DFT results

A random distribution of N on the Si sublattice of titanium monosilicide (Pnma) (Si-site fraction 12%, overall site fraction 6.2/100) was studied in DFT-PBEsol (remark: many defects may have changed form on relaxing), where its calculated density equals 4.33 g/cm^3 and its volume change relative to the perfect crystal with the same number of lattice sites (uncertainty at least 0.5 percentage points) equals -2.0 %.
The etch step (*Ge)2(*GeH)GeBr + Br2(g) → (*Ge)2GeBr2 + *GeHBr (Br2 breaking the Ge-Ge dimer bond) on H/Ge(100)-(2×1) with H-Ge-Ge-H dimers (supercell cross-section 1.28 nm²) was studied in HSE06-D3(BJ)//r2SCAN+rVV10 (remark: its k-points omit Γ, so the gap may be too wide), where its calculated thin-slab energy gap before the reaction step, taking surface states into account equals 1.75 eV, its vacuum-aligned HOMO level of the starting slab equals -5.41 eV, its energy of the lowest unoccupied state of the initial slab, referenced to vacuum equals -3.66 eV, its calculated post-step slab gap (thin slab, incl. surface states, free of gaseous products) equals 1.84 eV, its E_HOMO of the reacted slab (E_vac = 0, any gas product removed) equals -5.63 eV and its position of the slab's lowest empty electronic level after the step and loss of any gaseous product (vacuum level set to zero) equals -3.79 eV.
A free-standing 1.28 nm diameter [110] nanowire of HfN (Fm-3m) (36 atoms per repeat, as Hf18N18, 300 K, current along the wire) was studied in PBEsol on rescaled r2SCAN geometries (remark: not checked against measurements; another spin state competes), where its G_ball (ΔEF = -0.2 eV) equals 6.91 G₀, its G_ball (ΔEF = -0.1 eV) equals 7.58 G₀, its G_ball (ΔEF = +0.1 eV) equals 7.02 G₀ and its G_ball (ΔEF = +0.2 eV) equals 6.44 G₀.
Within DFT-r2SCAN, oxygen-vacancy–sulfur complex near the interface of an amorphous HfO2 film on amorphous InGa3Zn2O8 (0.7 Å from interface 1 on the amorphous InGa3Zn2O8 side) (remark: one site in one model; the glass itself may hold the carrier; includes a wider rearrangement of the stack; an unsure charge correction; the same calculation in HSE06 missed its lab check) is found to have a (+6/0) charge transition level above the VBM of amorphous InGa3Zn2O8 of 1.57 eV.
An O atom (bonded to 3 In and 1 Ga; 3.41 Å from the defect) at an O vacancy holding one H (charge +1; as H on metal; the missing O was bonded to 3 In; nearest metals In at 2.0 Å, In at 2.5 Å, In at 3.2 Å, In at 3.3 Å and Ga at 3.5 Å) in amorphous phase of In-Ga-Zn-O with 3:2:1 cation stoichiometry was studied in HSE06 on r2SCAN geometries (remark: such values missed their lab check; a learned potential made the glass; the sign means little, as η is near 1), where its ¹⁷O NMR quadrupolar coupling parameter C_Q equals 3.14 MHz.
Within r2SCAN+rVV10, a free-standing (111) film of 6 cation layers cut from polar orthorhombic (Pca21) Hf0.5Zr0.5O2 (polar axis c, Hf and Zr in alternate planes, with 1 × (OH⁻ added on the positive face and H⁺ added on the negative face), doped with 1 Si for Hf per 45 Å² cell, dopants in the middle layers) (remark: not checked against measurements) is found to have a Si solution energy E_sol (α-cristobalite as source, monoclinic HfO2 as by-product) of 2.155 eV per Si.
Within r2SCAN + transition-state theory with a kT/h prefactor, a regular Si-O bond near the SiO2/Si(001) interface (0.5 Å into the Si from interface 1, total charge 0, reaction: Si-O + H2 → Si-H + H-O) (remark: one path at one site in one model; not checked against measurements) is found to have a log10 kf (kf in s⁻¹, ZPE-corrected) at 125 °C of -13.7, a log10 kf (kf in s⁻¹, ZPE-corrected) at 400 °C of -2.6, a decadic logarithm of the ZPVE-corrected rate constant of the reverse reaction in s⁻¹ at 125 °C of 0.9 and a decadic logarithm of the ZPVE-corrected rate constant of the reverse reaction in s⁻¹ at 400 °C of 6.1.
Within rev-vdW-DF2, the reaction Ti(cyclo[CCHCHCHCH])(CH3)2(Cp)* → Ti(CH3)2(Cp)* + cyclo[CCHCHCHCH]* on Si/Ti-terminated C54-TiSi2(131) (axes a < b < c) (remark: this method missed its lab check; an adsorbate's ring lies on the surface, and has nearly left its metal) is found to have an activation energy from the adsorbed reactant of 0.96 eV.
Within ωB97M-V/C-PCM//B3LYP-D4, the Si(GeH3)(OH)2-GeH3 + H2O2 reaction in water (Si–Ge bond oxidation, cluster model of SiGe) (stepwise oxidation mechanism, 2 additional explicit waters, etchant concentration 1 mol/L) (remark: this method missed its lab check) is found to have a ΔGRC relative to isolated reactants (T = 25 °C) of 18.0 kJ mol⁻¹, a ΔG‡(TS1) relative to separated reactants (Si–O formation + 2 H transfers, 25 °C) of 100.7 kJ mol⁻¹, a ΔG of the adduct intermediate with respect to the separate reactants at 25 °C of 68.6 kJ mol⁻¹, a ΔG(isolated reactants → TS2) at 25 °C (Ge-O formation, Si-Ge and O-O cleavage and H transfer in TS2) of 83.6 kJ mol⁻¹ and a Gibbs free energy change from the separated reactants to the product complex at 25 °C of -459.0 kJ mol⁻¹.
The reaction O-Al(iBu)2* + H2O → O-Al(iBu)(OH)* + isobutane (co-reactant's ligand exchange; following O-H* + Al(iBu)3 → O-Al(iBu)2* + isobutane; the grafted Al is bonded to one O and one OH of the surface) on hydroxylated α-cristobalite SiO2(101) (single silanols, 4.9 OH/nm²) (slab area 1.63 nm² per cell) was studied in r2SCAN+rVV10, where its TS bond length of the new Al-O bond equals 1.83 Å, its TS bond length of the new H-O bond equals 1.42 Å, its TS bond length of the new H-C bond equals 1.41 Å, its transition-state O-H bond length, shorter of the two bonds broken equals 1.05 Å, its transition-state O-H bond length, longer of the two bonds broken equals 1.25 Å and its TS bond length of the scissile Al-C bond equals 2.10 Å.
An O atom (bonded to 2 In and 1 Ga; 3.37 Å from the defect) at an O vacancy with one H 2.6 Å away (charge -1; as H on metal; the missing O was bonded to 2 In and 1 Ga; the metals nearest to the vacant site are In at 1.4 Å, In at 1.9 Å, Ga at 2.2 Å, In at 3.4 Å and In at 3.4 Å) in amorphous In-Ga-O with In:Ga = 2:1 was studied in DFT-r2SCAN (remark: such values missed their lab check; a learned potential made the glass; metals trap two of the electrons, and in HSE06 such forms are almost never as stable as charge +1), where its ¹⁷O NMR quadrupolar coupling parameter C_Q equals 5.64 MHz and its quadrupolar asymmetry equals 0.74.
Within r2SCAN on r2SCAN+rVV10 geometries, the reaction Si-O + HCl → Si-Cl + H-O of one molecule with one Si-O bond in amorphous Si4O5N2 (lowest found in a search over such bonds) (remark: the same calculation in r2SCAN+rVV10 missed its lab check on reaction energies; a learned potential made the glass) is found to have a reaction energy relative to the gas-phase molecule and the pristine glass (negative = exothermic) of -0.24 eV.